Simulation summary

Formula  Space group  Method  Formation enthalpy [eV/atom]
RbBaNpO4  #107  r2SCAN+U  -3.0
ordered Na0.2Li0.8Cl  #12  r2SCAN  -2.1
LiNiU2S5  #36  r2SCAN  -1.5
AgCoPuCl6  #163  r2SCAN+U  -1.5
Mg2Sn5  #59  r2SCAN  0.0
CePdSn  #62  r2SCAN  -0.9
Ag4SF2  #11  r2SCAN  -0.7
YCuSn  #194  r2SCAN  -0.6
VNi4Al3  P4/mmm  r2SCAN  -0.5
C18H28CuF2N4O6  P-1  r2SCAN+rVV10  -0.4
Y2Ag2Ge3  #63  r2SCAN  -0.6
ordered Ba0.5Sr0.5AgIn  #164  r2SCAN  -0.4
Na3PS4  I-43m  r2SCAN  -1.0
CrNb2Se2S4  #6  r2SCAN+rVV10  -1.0
Hf5CoAs3  #62  r2SCAN  -0.9
Y2Ru  #140  r2SCAN  -0.3
Ni6GeS2  #107  r2SCAN  -0.3
La2MgIr3Sb4  P-4m2  r2SCAN  -0.8
Y4GaSbN  #63  r2SCAN  -1.1
La4ZnSe3  #139  r2SCAN+rVV10  -1.8
RbIr(PO4)2  #148  r2SCAN  -1.9
Mg6Cu2Zn  Immm  r2SCAN  -0.1
Au8Al2Si  #71  r2SCAN  -0.1
KLiSb2Se4  Cmcm  r2SCAN+rVV10  -0.7